Calculated properties

1. CsTaP₂O₈ in C2/m, No. 12: r2SCAN crystallographic density D_x 4.12 g/cm³
2. CuIr₃La₂Ge₄ in P-4m2, No. 115: r2SCAN plasma frequency 3.87 eV, root-mean-square Fermi velocity 4.65 ×10⁵ m/s, electrical resistivity times electron MFP 16.4 ×10⁻¹⁶ Ω m², plasma frequency along the direction where it is lowest 1.93 eV, max. plasma freq. 4.54 eV, best-axis ρλ 12.1 ×10⁻¹⁶ Ω m²